cubic Ga4As3P (P-43m, no. 215); PET-OMAD-S (machine-learned potential); ΔE_mix vs. F-43m GaP and F-43m GaAs: 4.363 meV atom⁻¹